aluminum diboride (space group P6/mmm) / PBEsol + Boltzmann transport with electron-phonon scattering (remark: the same calculation in r2SCAN missed its lab check) / electrical resistivity due to phonon scattering at 295 K, current along a: 3.68 μΩ-cm / ρ<sub>ph</sub> along the c axis at 295 K: 3.20 μΩ-cm / phonon-limited resistivity 3/Tr(σ) at 295 K: 3.51 μΩ-cm / phonon-limited electron mean free path at 295 K, calculated as ρλ divided by the phonon-limited resistivity: 26.5 nm
non-crystalline In-Zn oxide of metal composition In:Zn = 1:5, Zn atom (bonded to 4 O at 1.86 to 2.03 Å), non-defective cell, melt-quench realization 2 / LAK on r²SCAN geometries (remark: such values missed their lab check; a learned potential made the glass; the sign means little, as η is near 1) / zinc-67 quadrupolar coupling C_Q: -19.1 MHz
Ru(CH<sub>2</sub>CHCHCH<sub>2</sub>)(CO)* on Ru(0001) / r²SCAN+rVV10//rev-vdW-DF2 (remark: the same calculation in rev-vdW-DF2 missed its lab check) / formation energy (reference phases: Ru(s), CH<sub>4</sub>(g), H<sub>2</sub>O(g), H<sub>2</sub>(g)): 4.75 eV
gas-phase dissociative ionization e⁻ + FeCpEt(CO) → FeEt(CO) + Cp⁺ + 2 e⁻ / ωB97M-V//ωB97X-D3(BJ) (remark: not checked against measurements; a ground state's spin is unsure) / thermochemical onset at 0 K: 11.45 eV
the reaction Si(CH3)(OC(CH3)(CHC(CH3)(O)))* → SiOC(CH3)(CHC(CH3)(O))* + CH3* on Co(0001) / r²SCAN+rVV10//rev-vdW-DF2 (remark: the same calculation in rev-vdW-DF2 missed its lab check) / forward activation barrier from the adsorbed reactant: 2.17 eV
InGaZnO<sub>4</sub> with an amorphous structure, O atom (bonded to 3 Ga; 2.87 Å from the defect) at interstitial H (charge +1; as a hydroxyl; nearest metals Zn at 2.2 Å, Zn at 2.4 Å, In at 2.5 Å, Ga at 2.7 Å and Ga at 2.8 Å) / HSE06 on r²SCAN geometries (remark: such values missed their lab check; a learned potential made the glass) / ¹⁷O quadrupole coupling constant (C_Q): 3.34 MHz
HfSiO<sub>4</sub>/Si(001) stack, Si dangling bond (backed by three Si) (charge +1; 1.0 Å into the Si from the interface; nearest its centre are Si at 0.0 Å, Si at 2.3 Å and Si at 2.3 Å) in a stack / PBEsol on HSE06 geometries (remark: atoms' shifts narrowly missed their lab check; one small model of the interface) / initial-state contribution to the defect-induced Si 2p binding-energy shift ΔE<sub>B</sub>, averaged over 2 atoms at a distance of 3.6 Å from the defect center: 0.30 eV / initial-state Si 2p BE with the defect minus that without it, for one atom 3.7 Å from the defect center: 0.28 eV / initial-state Si 2p BE with the defect minus that without it, for one atom 3.9 Å from the defect center: 0.27 eV / initial-state contribution to the defect-induced Si 2p binding-energy shift ΔE<sub>B</sub>, averaged over 2 atoms at a distance of 4.0 Å from the defect center: 0.26 eV / initial-state Si 2p BE with the defect minus that without it, for one atom 4.1 Å from the defect center: 0.35 eV / initial-state O 1s BE with the defect minus that without it, for one atom 4.1 Å from the defect center: 0.33 eV
lanthanum- and gallium-doped Pca2_1 Hf<sub>0.5</sub>Zr<sub>0.5</sub>O<sub>2</sub> with the two dopants on 3.12% and 3.12% of the cation sites respectively and 1.56% of the O sites vacant for charge compensation, unstressed, one Hf<sub>15</sub>Zr<sub>15</sub>LaGaO<sub>63</sub> SQS, uniform polarization inversion, SA-type oxygen displacement across the cation planes, Pbcm structure on the path / r²SCAN+rVV10 (remark: this method missed its lab check; real films switch at far lower fields) / intrinsic coercive field from the maximum slope of the switching path, forward: 15.7 MV/cm / intrinsic E<sub>c</sub> from the steepest slope of the path (backward): 15.5 MV/cm
monoclinic P21/c Hf<sub>0.25</sub>Zr<sub>0.75</sub>O<sub>2</sub> with uncompensated V_O on 4.69% of the O sites, fully relaxed, single Zr<sub>24</sub>Hf<sub>8</sub>O<sub>61</sub> SQS / r²SCAN+rVV10 / mass density: 6.883 g cm⁻³ / effective polar phonon wavenumber: 356 cm-1
P42/mnm phase of SnO<sub>2</sub> in which molybdenum substitutes for 3.12% of the tin atoms (8.6×10²⁰ dopants per cm³), neutral dopants in a periodic supercell, undoped r2SCAN lattice parameters, without SOC / r2SCAN meta-GGA (remark: not checked against measurements; dopant states pin the Fermi level, so the carrier count is an estimate) / conduction-band velocity normalised to the undoped value, after correction for supercell folding, at the energy to which one electron per dopant would fill the band: 0.97 / spectral weight of the unfolded conduction band at the hypothetical E<sub>F</sub> for n = N<sub>dopant</sub>: 97 % / Mo contribution to the conduction band at the energy reached by filling it with one electron per dopant: 0.6 % / site-projected conduction-band weight (replaced atom, before doping, at the level reached with one electron per dopant): 1.7 %
bare Mo(110) surface, reaction [C4H4N]* + Mo(CO)6 → [C4H4N]Mo(CO)5* + CO at a full inhibitor layer of pyrrole (bound by pyrrole → C4H4N* + ½ H2; 4.6 per nm²), 1.54 nm² surface unit cell, gas-phase pressure of 10 Pa / transition-state theory on r²SCAN+rVV10 (remark: not checked against measurements; with estimated vibrations) / log10 of the site-normalised net rate (s⁻¹) at 150 °C, parallel reactions not considered: -7.7 / log10 of the site-normalised net rate (s⁻¹) at 250 °C, parallel reactions not considered: -6.9 / log10 of the site-normalised net rate (s⁻¹) at 350 °C, parallel reactions not considered: -6.4
amine-functionalized monoclinic HfO<sub>2</sub>(001) with 3.8 NH<sub>2</sub>/nm² and 3.8 OH/nm², both in bridging sites, after HCl adsorption at 1.9 molecules/nm², 1.05 nm² supercell / r²SCAN+rVV10 (remark: a rebuilt layer, which a real surface needn't reach; the starting surface has a lower form) / avg. Bader partial charge, added Cl on 2 Hf: -0.73 e / mean length of the Cl-Hf bonds formed by added Cl with Hf coordination number 2: 2.689 Å